Calculated properties

crystal	symmetry	functional	result
C3 Cr4 Zn3 Zr2	No. 15	r2SCAN	electric field gradient V<sub>zz</sub> at Zr 2.16 ×10²¹ V/m²; asymmetry parameter η of the Zr EFG tensor 0.87; unsigned quadrupole coupling constant (QCC) of Zr 9.19 MHz; highest Zr NQR frequency 2.48 MHz
F1 La1 Si1	No. 63	r2SCAN	real part of the relative permittivity at 633 nm 6.6; ε<sub>2</sub> at 633 nm 14